1. Cu diffusion along the coincidence interface of Rh(111) with N-terminated TiN(111), matched at 16:13 surface cells, rotated by 13.9°, TiN strained by -0.4% and -0.4%: RPBE (remark: the same calculation in r2SCAN missed its lab check; an idealized interface) energy of the substitutional Cu above the most stable state of Cu there 0.00 eV, energy of the pair of substitutional Cu and a vacancy on Rh sites above the most stable state of Cu there 0.33 eV
2. intergranular diffusion of Cu along the Σ5 (310)[001] symmetrical tilt boundary in fcc Ir: RPBE (remark: the same calculation in r2SCAN missed its lab check) energy of the substitutional Cu above the most stable state of Cu there 0.00 eV, energy of the pair of substitutional Cu and a vacancy on Ir sites above the most stable state of Cu there 1.23 eV, energy of the Cu interstitial or interstitialcy above the most stable state of Cu there 0.58 eV
3. Cu diffusion along the Al(111)/N-terminated TiN(111) coincidence interface, matched at 13:12 surface cells, rotated by 16.1°, TiN strained by -1.7% and -1.7%: RPBE (remark: the same calculation in r2SCAN missed its lab check; an idealized interface; the clean interface may be only metastable) energy of the substitutional Cu above the most stable state of Cu there 0.00 eV, energy of the pair of substitutional Cu and a vacancy on Al sites above the most stable state of Cu there 0.33 eV, energy of the Cu interstitial or interstitialcy above the most stable state of Cu there 0.84 eV